Simulation summary

When HgSbI3 in R-3 is calculated with r2SCAN+rVV10, the ⟨V_Bader⟩(Hg) is 43.6 Å³, the ⟨V_Bader⟩(Sb) is 23.1 Å³ and the ⟨V_Bader⟩(I) is 46.0 Å³. We ran r2SCAN shifted to the HSE06 gap on BiLiO₄Pd₂ in No. 129 and found that its refractive index n (λ → ∞) is 2.70, its optical permittivity ε_opt is 7.29, its optical constant n at 589 nm is 3.01, its long-wavelength birefringence is 0.183, its Δn(589 nm) is 0.287 and its photon energy at which the direct absorption coefficient reaches 1 μm⁻¹ is 2.25 eV. When Br₉HgMn₂Rb₃ in No. 164 is calculated with r2SCAN+U+rVV10, the density-of-states mass of conduction electrons is 0.25 mₑ, the CB effective density of states at room temperature is 3.1e+18 per cm³, the E(next same-spin CB) − E(lowest CB) is 2.67 eV, the hole effective mass is 1.8 mₑ, the mdh* is 5.8 mₑ and the effective valence band density of states (300 K) is 3.5e+20 per cm³. We ran DFT (r2SCAN) on Sr3Au4Sn2 in C2/m and found that its total DOS at the Fermi energy calculated with SOC is 0.45 per eV per atom. We ran r2SCAN+rVV10 on Cl₈H₂RbRe in No. 2 and found that its magnitude of CQ(Re) is 826 MHz, its frequency of the uppermost Re NQR line is 248 MHz, its zz component of the H electric-field-gradient tensor in its principal axis system is 2.17 ×10²¹ V/m², its electric field gradient asymmetry η at the hydrogen nucleus is 0.01, its magnitude of CQ(H) is 0.150 MHz and its frequency of the uppermost H NQR line is 0.113 MHz. We ran DFT (r2SCAN) on Al₈Hf₃Sc in No. 160 and found that its ⟨V_Bader⟩(Sc) is 12.0 Å³, its ⟨V_Bader⟩(Hf) is 18.1 Å³ and its ⟨V_Bader⟩(Al) is 17.6 Å³. We ran DFT (r2SCAN) on GaO₆RhSr₃ in No. 167 and found that its r²SCAN bandgap excluding SOC is 2.73 eV. We ran DFT (r2SCAN) on Mn₆Sn₆Tb in No. 191 and found that its width of the hyperbolic region is 0.00 eV and its mean interband ε″ (800–2500 nm) is 42. We ran DFT (r2SCAN) on AgPd₆Ta in No. 123 and found that its Re(ε) at 633 nm is 9.6 and its imaginary part of the relative permittivity at 633 nm is 49. We ran DFT (r2SCAN) on Ba₄C₅Ni₃ in No. 12 and found that its 5p-projected electron count per Ba site in the occupied bands is 6.0, its occupied Ba 5p band center relative to the Fermi level is -14.21 eV, its 3d-projected electron count per Ni site in the occupied bands is 8.8, its occupied Ni 3d band center relative to the Fermi level is -1.96 eV, its 2p-projected electron count per C site in the occupied bands is 3.5 and its occupied C 2p band center relative to the Fermi level is -4.61 eV. We ran DFT (r2SCAN) on LiMgCd6 in P-6m2 and found that its free-carrier plasma frequency is 6.53 eV, its rms Fermi velocity ⟨v_F²⟩^(1/2) is 11.2 ×10⁵ m/s, its bulk resistivity × electron mean free path is 13.6 ×10⁻¹⁶ Ω m², its minimum plasma frequency is 6.51 eV, its maximum plasma frequency is 6.56 eV and its figure of merit ρλ along the optimal transport axis is 13.6 ×10⁻¹⁶ Ω m². When C20H32Cl2CuN4O12 in P-1 is calculated with r2SCAN+rVV10, the heat of formation is -0.41 eV/atom.